First-principles data

tetrabromosilane (I-43m), pressure: 2 GPa
functional: r²SCAN
average electron effective mass: 1.01 m_0

W2Mo2CrN5 (P3m1), P3m1-ordered, unlike-pair fraction 4%
functional: PBEsol+DMFT
largest lasting magnetic moment of any d shell in the paramagnetic regime: 1.406 μB
maximum equal-time d-shell moment: 2.389 μB
mass enhancement m*/m: 1.495

C4H5BrN2O (P-1), pressure: 3 GPa
functional: r²SCAN+D3(BJ)
longest H–neighbour distance in the first coordination sphere: 1.091 Å
volumetric strain: -14.57 %

tetragonal scheelite BVO (I4_1/a), under biaxial strain of +0.8% in the (001) plane
functional: SevenNet-l3i5 (machine-learned potential)
energy relative to the unstrained structure: 0.973 meV atom⁻¹
average in-plane stress (tensile positive): 1.467 GPa

W2MoCo2Si4 (P3m1)
functional: GGA-PBEsol
average DOS within approximately ±0.2 eV of the Fermi level: 0.326 states/eV per atom
Hill-averaged shear modulus GH: 51.86 GPa
isotropic Young's modulus in the Voigt–Reuss–Hill (VRH) scheme: 143.3 GPa
second-order elastic constant C11: 260.2 GPa
second-order elastic constant C12: 182.5 GPa
second-order elastic constant C13: 155.9 GPa

NbNi2 (Fd-3m)
functional: r²SCAN
average DOS within approximately ±0.2 eV of the Fermi level: 1.661 states/eV per atom
Hill-averaged shear modulus GH: 93.34 GPa
isotropic Young's modulus in the Voigt–Reuss–Hill (VRH) scheme: 246.2 GPa
second-order elastic constant C11: 323.6 GPa
second-order elastic constant C12: 178.4 GPa
second-order elastic constant C44: 110.4 GPa

lithium aluminum selenide (I-42d), -0.8% strain applied along the [100] axis
functional: TASK
average electron effective mass: 0.40 m_0

pyrochlore lanthanum stannate, +1.5% [001]/[110] shear strain
functional: PBE0
calculated band-gap energy: 5.2 eV
experimental value: unstrained La2Sn2O7 (pyrochlore, Fd-3m): band gap 4.3 eV

Ta5VRhSb (Pmm2)
functional: SevenNet-l3i5 (machine-learned potential)
enthalpy of formation: -0.2 eV/atom

PbGe3Se6 (Pm), +2.25% shear strain between [100] and [010]
functional: HSE
calculated band-gap energy: 0.0 eV

Cr7Ge (Pm-3), (111) plane strained biaxially by +2%, remaining dimensions unchanged
functional: r²SCAN
average DOS within approximately ±0.2 eV of the Fermi level: 0.775 states/eV per atom
energy relative to the unstrained structure: 15.72 meV atom⁻¹
average in-plane stress (tensile positive): 10.34 GPa

Sr2AuAsO6 (C2/m), under biaxial strain of -1.5% in the (010) plane
functional: r²SCAN
cell volume per atom: 13 Å³ per atom

InNbP2O8 (C2/m)
functional: r²SCAN
enthalpy of formation: -2.4 eV/atom

HfTi3C2N2 (Pmmm), under biaxial strain of -1% in the (001) plane
functional: GGA-PBEsol
average DOS within approximately ±0.2 eV of the Fermi level: 0.269 states/eV per atom
energy relative to the unstrained structure: 3.991 meV atom⁻¹
average in-plane stress (tensile positive): -6.335 GPa

Ga3Al3P4As2 (P3m1)
functional: PBEsol+SOC
cell volume per atom: 21 Å³ per atom

Au3Sb2 (Ibam)
functional: HSE
enthalpy of formation: 0.0 eV/atom